Computed values

Hg5S4O14 (P-1, triclinic)
functional: rev-vdW-DF2
calculated density: 5.75 g/cm^3
formation energy with respect to competing phases: 23 meV per atom

Mg2Sb2Te5 (P-3m1, trigonal)
functional: r2SCAN+rVV10
calculated density: 5.70 g/cm^3
formation energy with respect to competing phases: 23 meV per atom
cohesive energy (E_coh): 2.90 eV atom⁻¹

Mg5ZnSb4 (Pm, monoclinic)
functional: r2SCAN meta-GGA
calculated density: 4.41 g/cm^3
formation energy with respect to competing phases: 21 meV per atom
cohesive energy (E_coh): 2.43 eV atom⁻¹

AlMo(BO3)2 (R-3, rhombohedral)
functional: r2SCAN+U
calculated density: 4.44 g/cm^3
formation energy with respect to competing phases: -6 meV per atom

CuNi2O3 (C2/m)
functional: r2SCAN+U+rVV10
calculated density: 6.83 g/cm^3
formation energy with respect to competing phases: 16 meV per atom

RaSrGe (Pnma)
functional: r2SCAN meta-GGA
calculated density: 5.58 g/cm^3
formation energy with respect to competing phases: -22 meV per atom
cohesive energy (E_coh): 2.96 eV atom⁻¹

MgPdO3 (R-3, rhombohedral)
functional: r2SCAN+rVV10
calculated density: 5.69 g/cm^3
formation energy with respect to competing phases: 12 meV per atom
cohesive energy (E_coh): 4.51 eV atom⁻¹

PtSnSe (Pbca, orthorhombic)
functional: r2SCAN+rVV10
calculated density: 10.29 g/cm^3
formation energy with respect to competing phases: 22 meV per atom
cohesive energy (E_coh): 4.73 eV atom⁻¹

Tl2LaSbS4 (C2, monoclinic)
functional: r2SCAN+rVV10
calculated density: 6.02 g/cm^3
formation energy with respect to competing phases: 27 meV per atom
cohesive energy (E_coh): 4.04 eV atom⁻¹

LiNi2P2 (I4/mmm, tetragonal)
functional: GGA-PBEsol
calculated density: 4.90 g/cm^3
formation energy with respect to competing phases: -3 meV per atom
Fermi-level density of states: 0.49 per eV per atom

MoO3 (Pmc2_1, orthorhombic)
functional: r2SCAN meta-GGA
calculated density: 4.38 g/cm^3
formation energy with respect to competing phases: 15 meV per atom
cohesive energy (E_coh): 5.59 eV atom⁻¹
experiment: MoO3 (orthorhombic, Pnma): cohesive energy 2136 kJ/mol (atomization energy at 0 K); MoO3 (rhombic, Pnma): density 4.7 g/cm³

CuS (F-43m, cubic), spin polarisation off
functional: r2SCAN+rVV10
calculated density: 4.67 g/cm^3
cohesive energy (E_coh): 3.88 eV atom⁻¹
Fermi-level density of states: 0.806 per eV per atom
experiment: CuS (P63/mmc): cohesive energy 668 kJ/mol (heats of formation); CuS (covellite, P63/mmc): density 4.7 g/cm³ (specific gravity of mineral)

HfTe2O8 (P2_1, monoclinic)
functional: r2SCAN+rVV10
calculated density: 7.26 g/cm^3
formation energy with respect to competing phases: 43 meV per atom
cohesive energy (E_coh): 4.89 eV atom⁻¹

Tl2V3O7 (C2/m, monoclinic)
functional: r2SCAN+U
calculated density: 5.01 g/cm^3
formation energy with respect to competing phases: 18 meV per atom

3R-MoS2 (R3m, rhombohedral)
functional: vdW-DF-cx
calculated density: 5.06 g/cm^3
formation energy with respect to competing phases: -295 meV per atom
experiment: density 5.0098 g/cm³ (3R, single crystal)

Ti4Ge2N7 (P-3m1)
functional: r2SCAN meta-GGA
calculated density: 5.27 g/cm^3
formation energy with respect to competing phases: 40 meV per atom
cohesive energy (E_coh): 5.86 eV atom⁻¹
Fermi-level density of states: 0.25 per eV per atom

Zr3GeN2 (P6_3/mmc, hexagonal)
functional: r2SCAN meta-GGA
calculated density: 7.14 g/cm^3
formation energy with respect to competing phases: 102 meV per atom
cohesive energy (E_coh): 6.58 eV atom⁻¹
Fermi-level density of states: 0.30 per eV per atom

TlIn4Bi3 (I4/mcm, tetragonal)
functional: r2SCAN+rVV10
calculated density: 9.29 g/cm^3
cohesive energy (E_coh): 2.53 eV atom⁻¹
Fermi-level density of states: 0.488 per eV per atom

Re2SiP2 (P-4c2, tetragonal)
functional: r2SCAN meta-GGA
calculated density: 10.91 g/cm^3
formation energy with respect to competing phases: 143 meV per atom
cohesive energy (E_coh): 5.59 eV atom⁻¹

brannerite-type MgV2O6 (C2/m)
functional: r2SCAN meta-GGA
calculated density: 3.65 g/cm^3
formation energy with respect to competing phases: 13 meV per atom
cohesive energy (E_coh): 5.78 eV atom⁻¹

KCaCrO4F (C2/c)
functional: r2SCAN meta-GGA
calculated density: 2.70 g/cm^3
cohesive energy (E_coh): 4.98 eV atom⁻¹

NdCuSb2 (P4/nmm, tetragonal)
functional: r2SCAN meta-GGA
calculated density: 7.77 g/cm^3
formation energy with respect to competing phases: -6 meV per atom
Fermi-level density of states: 0.29 per eV per atom

Ti3B3N (Cmcm, orthorhombic)
functional: r2SCAN meta-GGA
calculated density: 4.79 g/cm^3
formation energy with respect to competing phases: 20 meV per atom
cohesive energy (E_coh): 6.64 eV atom⁻¹
Fermi-level density of states: 0.28 per eV per atom

B1 MgS
functional: r2SCAN meta-GGA
calculated density: 2.66 g/cm^3
formation energy with respect to competing phases: -842 meV per atom
cohesive energy (E_coh): 4.01 eV atom⁻¹
experiment: density 2.66 g/cm³ (NaCl type), cohesive energy 185 kcal/mol (six-coordinate structure)